Ba₂AuCu₂ (R-3m) was studied in HSE12, where its calculated bandgap energy equals 0.0 eV.
As measured, BP (F-43m) has a band gap of 2.1 eV (indirect). zinc-blende BP (F-43m) was studied in RS-DDH, where its calculated bandgap energy equals 1.9 eV.
Measurements on unstrained SrO (Fm-3m) find a band gap of 5.8 eV. rocksalt SrO (Fm-3m) (+2.25% uniaxial strain along [001]) was studied in PBEsol+SOC, where its calculated bandgap energy equals 3.1 eV.
InGa₃P₃As (Amm2) (+0.5% uniaxial strain along [001]) was studied in B1WC, where its calculated bandgap energy equals 1.8 eV.
Zr2Mo2C3Si (Imm2) was studied in HSE06, where its calculated bandgap energy equals 0.0 eV.
MgHg₅Se₄Te₂ (P31m) was studied in HSE06, where its calculated bandgap energy equals 0.3 eV.
Within DSH, Zr₃S₄Se₂ (P31m) is found to have a calculated bandgap energy of 1.7 eV.
CaRhO₆I (P312) (on the lattice of BaRhO6I) was studied in LDA, where its calculated bandgap energy equals 1.1 eV.
Within LDA, LaTeF (P4/nmm) is found to have a calculated bandgap energy of 0.4 eV.
Within DD-r²SCANH, RbAgNa2SeS (Imm2) (on the lattice of RbKNa2SeS) is found to have a calculated bandgap energy of 2.1 eV.
Within WC, MgInBi (F-43m) (remark: doubtful: the gap is so narrow that the bands may be crossed or inverted) is found to have a calculated bandgap energy of 0.0 eV.
Within PBEsol, Hg₅S₂Se₃ (I-4m2) is found to have a calculated bandgap energy of 0.0 eV.
In experiments on MgSiO3 (enstatite, Pbca), the band gap is 8.8 eV (300 K, normal-incidence specular reflectance). bridgmanite (MgSiO₃) (Pnma) was studied in r²SCAN0+SOC, where its calculated bandgap energy equals 9.7 eV.
Ti4TaV3Mn2 (Amm2) was studied in HSE06, where its calculated bandgap energy equals 0.0 eV.
Within PBEsol, Cs₂PdS₂ (Immm) is found to have a calculated bandgap energy of 1.0 eV.
ZrTiGe₂Si₂ (C2) was studied in HSE06, where its calculated bandgap energy equals 0.0 eV.